Simulation summary

When S at a substitutional site complexed with As at a substitutional site in diamond cubic silicon (Fd-3m, no. 227) (charge 0, spin 1/2, about Cs symmetry, nucleus: S with 3 Si at 2.28 to 2.31 Å, part of the defect, 2.3 Å from the atom with the most spin) is calculated with r²SCAN on HSE06 geometries (remark: the cell is far too small for this state; the isotropic part lacks core polarization), the ³³S hfcc a_iso is 152 MHz and the anisotropic ³³S hyperfine parameter b (A∥ = a + 2b) is 1.95 MHz.
We ran r²SCAN on HSE06 geometries on S incorporated on the O sublattice complexed with N incorporated on the O sublattice in monoclinic hafnium oxide (charge 0, spin 1/2, on the O site with 4 Hf at a mean 2.20 Å and the O site with 3 Hf at a mean 2.08 Å, about C1 symmetry, nucleus: S with 5 Hf at 2.43 to 3.07 Å, 1 N at 2.49 Å and 3 O at 2.62 to 2.72 Å, part of the defect, 2.49 Å from the atom with the most spin) (remark: this charge is never the stable one; the isotropic part lacks core polarization) and found that its ³³S hfcc a_iso is 78.3 MHz and its anisotropic ³³S hyperfine parameter b (A∥ = a + 2b) is 39.7 MHz.
We ran r²SCAN on HSE06 geometries on a Si vacancy complexed with S incorporated on the O sublattice in quartz (silica) (P3_221, no. 154) (charge +1, spin 1/2, about C1 symmetry, nucleus: S with 2 O at 1.57 to 1.59 Å, part of the defect and with the most spin) (remark: this charge is never the stable one; the isotropic part lacks core polarization) and found that its ³³S hfcc a_iso is 122 MHz and its anisotropic ³³S hyperfine parameter b (A∥ = a + 2b) is 67.1 MHz.